{"formula": "PrRhNiPbSb", "sg": "P4/nmm", "xc": "PBEsol", "E_form [eV/atom]": -0.5}
{"formula": "Au2AgPd2Zn2", "sg": "C2/m, no. 12", "xc": "PBEsol", "bulk modulus [GPa]": 154}
{"formula": "InSb2Se", "sg": "P-1", "xc": "r2SCAN", "electron band mass [m_e]": 0.47}
{"formula": "YRu", "sg": "P6_3/mmc, no. 194", "xc": "r2SCAN", "bulk modulus [GPa]": 105}